When the reaction Si-H* + AlMe3 → Si-AlMe2* + CH4 (ligand exchange on a hydrogen-ended surface) on Si(111):H (one H per top-layer Si) (cell area 1.15 nm²) is calculated with transition-state theory on HSE06-D3(BJ)//r2SCAN+rVV10 (remark: not checked against measurements), the decadic logarithm of the unimolecular rate constant (s⁻¹) for reaction of the adsorbed complex at 300 °C is 2.6 and the decadic logarithm of the unimolecular rate constant (s⁻¹) for reaction of the adsorbed complex at 400 °C is 4.0.
When the reaction N-H* + AlMe2(OiPr) → N-AlMe(OiPr)* + CH4 (first ligand exchange) on α-cristobalite SiO2(101) at a coverage of 4.9 NH2 nm⁻² (1.63 nm² supercell) is calculated with transition-state theory on r2SCAN+rVV10 (remark: this method missed its lab check on barriers; the surface is metastable, as it has a lower form), the log k (base 10, s⁻¹) referenced to the adsorbed state, T = 100 °C is -4.4, the log k (base 10, s⁻¹) referenced to the adsorbed state, T = 200 °C is -0.9, the log k (base 10, s⁻¹) referenced to the adsorbed state, T = 300 °C is 1.3 and the log k (base 10, s⁻¹) referenced to the adsorbed state, T = 400 °C is 2.9.
We ran transition-state theory on HSE06-D3(BJ)//r2SCAN+rVV10 on the reaction Si-H* + ZnEt2 → Si-ZnEt* + C2H6 (ligand exchange on a hydrogen-ended surface) on Si0.5Ge0.5(100)-(2×1), with one H on each dimer atom (1.22 nm² cell) (remark: not checked against measurements; one random arrangement of the alloy) and found that its log k (base 10, s⁻¹) referenced to the adsorbed state, T = 100 °C is -5.3, its log k (base 10, s⁻¹) referenced to the adsorbed state, T = 200 °C is -1.4, its log k (base 10, s⁻¹) referenced to the adsorbed state, T = 300 °C is 1.1 and its log k (base 10, s⁻¹) referenced to the adsorbed state, T = 400 °C is 2.8.